4H-silicon carbide (P6<sub>3</sub>mc, No. 186), In replacing Si (In<sub>Si</sub>), 4H polytype, hexagonal (h) Si site, charge -1 | r2SCAN meta-GGA | In off-site displacement Δr: 0.01 angstrom
silicon (Si), O–N complex (O<sub>i</sub>–N<sub>i</sub>), charge +1, Cs symmetry, local vibrational mode: the 2nd highest of 6 | r2SCAN meta-GGA | ν<sub>harm</sub>(¹⁵N) − ν<sub>harm</sub>(¹⁴N) for isotopic substitution of the defect N: -18.7 cm⁻¹ | harmonic ¹⁶O → ¹⁸O isotope shift for the defect O atom: -1.1 cm⁻¹ | ²⁸Si→³⁰Si isotope shift of the harmonic frequency for one Si atom 1.72 Å from the defect's N: -5.1 cm⁻¹
aminated monoclinic HfO<sub>2</sub> (001), bearing 3.8 bridging NH<sub>2</sub> per nm² and 3.8 bridging OH per nm², etch step *Hf + *OH + HCl(g) + H2O(g) → *Hf-Cl + H2O(g) + H2O(g) (HCl turning OH into H2O, with H2O as the proton's relay), 1.06 nm² cell | RPBE//r2SCAN+rVV10 (remark: not checked against measurements; other bonds change too; the surface is metastable, as it has a lower form) | energy change of reaction, separated reactants to products after desorption: 0.46 eV | reaction energy from the separated reactants to the adsorbed products, before desorption: -0.72 eV | E<sub>des</sub> of both gaseous products: 1.18 eV
*CH<sub>3</sub>CH<sub>2</sub>CH<sub>2</sub> → *CH<sub>3</sub>CH<sub>2</sub>CH + *H on C54-TiSi<sub>2</sub>(111) (Si-terminated) | RPBE//rev-vdW-DF2 (remark: not checked against measurements) | reaction energy with each species adsorbed separately: 0.53 eV